First-principles data

| crystal | symmetry | case | theory | median mean free path of heat-carrying phonons [nm] | v_median of heat-carrying phonons [km s⁻¹] | median relaxation time τ of the heat carriers [ps] |
|---|---|---|---|---|---|---|
| chalcopyrite GaInSb2 | - | for T = 600 K | r2SCAN+rVV10 | 170 | 2.1 | 76 |
| lanthanum oxytelluride | I4/mmm | for T = 300 K | r2SCAN | 25 | 2.3 | 12 |